Formula; Symmetry; System; Theory; Result; observed
CoNiSi2 (cobalt nickel silicide); P2_1, No. 4; -; DFT-PBEsol; "ρ_calc 6.689 g cm⁻³; mean nearest-neighbor separation 2.318 angstrom; unit-cell edge length a 4.413 angstrom; lattice constant b 4.422 angstrom; c 4.422 angstrom; ∠(a, c) of the conventional cell 90.24 deg"; -
InAlN2; R3m; on the lattice of GaAlN2; DFT-PBE; theoretical E_gap 1.28 eV; Al0.5In0.5N (alloy, wurtzite, P63mc): optical gap 2.56 eV (film, sputtered on sapphire, degenerate n-type 10^20-10^21 cm-3, Burstein-Moss shifted)
ordered CdS0.5Se0.5; P3m1, No. 156; (0001) in-plane biaxial strain of +1.5%; SevenNet-l3i5 (machine-learned potential); lowest q = 0 optical phonon frequency ν_opt (minus sign if imaginary) 39.34 1/cm; -
MoCo3Ge4 (molybdenum cobalt germanide); R3, No. 146; -; DFT-PBEsol; "N(E) within ~0.2 eV of E_F 0.832 states/eV per atom; spin polarisation of the electronic states near the Fermi level -9.12 %; maximum local spin moment 0.149 μB"; -